First-principles data

* ScBiSb2Se6, neutral antimony vacancy (VSb) (3-fold site) in a sheet, 20-atom supercell: r²SCAN thickness t measured between outermost atomic centres 6.651 angstrom, mean outward relaxation of the nearest neighbours around the defect -0.086 angstrom, largest displacement of a host atom 0.289 angstrom